Computed values

Calculations on MoWNbS6 (space group Cm) with HSE06 (remark: doubtful: it includes the strain energy of another functional's geometry) yield a formation energy from the elements of -0.99 eV/atom.
With HSE06, we obtain for Al3InN2P2 (space group Cmm2) (remark: doubtful: it includes the strain energy of another functional's geometry) a formation energy from the elements of -0.60 eV/atom.
With r2SCAN, we obtain for Cu2LuLaO6 (space group R32) a formation energy from the elements of -2.22 eV/atom.
With r2SCAN, we obtain for BeCd4S5 (space group R3m) a formation energy from the elements of -0.79 eV/atom.
With SevenNet-0 (machine-learned potential), we obtain for Ta10FeCo (space group I4/mmm) a formation energy from the elements of -0.06 eV/atom.
With r2SCAN+rVV10, we obtain for Ru8Ge (space group I4/mmm) (remark: doubtful: it includes the strain energy of another functional's geometry) a formation energy from the elements of 0.06 eV/atom.
Calculations on AlIn3N2As2 (space group P3m1) with PBEsol+D3(BJ) yield a formation energy from the elements of -0.04 eV/atom.
With HSE06, we obtain for SnLuO (space group P4/nmm) a formation energy from the elements of -2.21 eV/atom.